First-principles data

crystal & symmetry & functional & remark & result \\
\hline
BaHfS3 & C2/m & DFT (PBEsol) & - & modulus of rigidity (Hill average) 18.33 GPa; E$_{VRH}$ 48.40 GPa; Poisson's ratio (Voigt–Reuss–Hill average) 0.320; polycrystalline P-wave velocity 3.521 km/s; polycrystalline shear wave velocity 1.810 km/s; Debye temperature Θ$_D$ from the average sound velocity 207.9 K \\
ZnCdAl$_2$Cl$_8$ & P1, triclinic & HSE06+D3(BJ) & - & modulus of rigidity (Hill average) 7.21 GPa; E$_{VRH}$ 17.58 GPa; highest zone-center phonon frequency of the computed cell 549.8 cm⁻¹; enthalpy of mixing ΔH$_{mix}$ from the P-1 end members CdAlCl$_4$ and ZnAlCl$_4$ -1.671 meV/atom; Poisson's ratio (Voigt–Reuss–Hill average) 0.220 \\
Lu$_2$Cl$_3$I$_3$ & P-6, hexagonal & PET-MAD-S 1.6 (machine-learned potential) & - & modulus of rigidity (Hill average) 8.75 GPa; E$_{VRH}$ 21.82 GPa; single-crystal elastic constant C11 11.32 GPa; single-crystal elastic constant C12 3.48 GPa; single-crystal elastic constant C13 17.79 GPa; single-crystal elastic constant C33 103.7 GPa \\
LaPd$_5$P & P4/mmm, tetragonal & PET-OMat-S (machine-learned potential) & - & modulus of rigidity (Hill average) 35.09 GPa; E$_{VRH}$ 95.92 GPa; single-crystal elastic constant C11 162.1 GPa; single-crystal elastic constant C12 118.5 GPa; single-crystal elastic constant C13 85.18 GPa; single-crystal elastic constant C33 178.2 GPa \\
GaAlBSb$_3$ & Imm2, orthorhombic & DFT (PBEsol) & - & modulus of rigidity (Hill average) 35.92 GPa; E$_{VRH}$ 90.80 GPa; Poisson's ratio (Voigt–Reuss–Hill average) 0.264; estimated Vickers hardness (empirical correlation) 5.424 GPa; polycrystalline P-wave velocity 4.615 km/s; polycrystalline shear wave velocity 2.614 km/s \\
MgV$_2$Cl$_6$ & C2/m, monoclinic & rVV10 & not the ground state & modulus of rigidity (Hill average) 14.76 GPa; E$_{VRH}$ 37.57 GPa; maximum local spin moment 2.581 Bohr magnetons; Poisson's ratio (Voigt–Reuss–Hill average) 0.273 \\
Cs$_2$HgPbS$_4$ & C2, monoclinic & PET-OMat-S (machine-learned potential) & - & modulus of rigidity (Hill average) 6.11 GPa; E$_{VRH}$ 16.44 GPa; Poisson's ratio (Voigt–Reuss–Hill average) 0.347; polycrystalline P-wave velocity 2.342 km/s; polycrystalline shear wave velocity 1.135 km/s; Debye temperature Θ$_D$ from the average sound velocity 116.0 K \\
Mg2SnPb3As4 & Pm & MACE-MPA-0 (machine-learned potential) & - & modulus of rigidity (Hill average) 14.87 GPa; E$_{VRH}$ 38.59 GPa; highest zone-center phonon frequency of the computed cell 179.4 cm⁻¹; enthalpy of mixing ΔH$_{mix}$ from the R-3m end members MgSn$_2$As$_2$ and MgPb$_2$As$_2$ 2.961 meV/atom; Poisson's ratio (Voigt–Reuss–Hill average) 0.297; polycrystalline P-wave velocity 2.754 km/s \\